Calculated properties

Calculations on the band of the Hf-O stretch of O bonded to Hf and Zn (mixed with the Zn-O stretch of O bonded to Hf and Zn; Si-O stretch of OH bonded to Si; one mode per cell) at the reacting site after the step Zn-O-H* + HfCl4 → Zn-O-HfCl3* + HCl (earlier: ZnMe2 binds at O-H and loses Me as CH4, then H2O replaces the grafted group's Me with OH, releasing CH4) on α-cristobalite SiO2(101) with 4.9 single silanols per nm² (1.6 nm² cell) with r2SCAN+rVV10 (remark: such values missed their lab check in r2SCAN+rVV10; the product may have lower forms) yield a ν̃_harm of 939 1/cm and a harmonic band position after H → D exchange of 945 1/cm.
Calculations on the band of the C-C stretch of C bonded to three C and Ru (mixed with the antisymmetric deformation of CH3 bonded to C; one mode per cell) at the reacting site after the step Ru(dmbd)(CO)3 → Ru(dmbd)(CO)2* + CO (dmbd = 2,3-dimethylbutadiene) on β-Si$_{3}$N$_{4}$(0001) with surface densities of 6.0 nm⁻² for NH$_{2}$ and 6.0 nm⁻² for NH (1.5 nm² cell) with rev-vdW-DF2 (remark: such values missed their lab check in r2SCAN+rVV10; the product may have lower forms) yield a ν̃_harm of 1475 1/cm.